{"compound": "tetragonal Rb2SeCl4IBr", "space_group": "No. 107", "method": "DFT-PBEsol", "ΔH_f [eV atom⁻¹]": -1.13}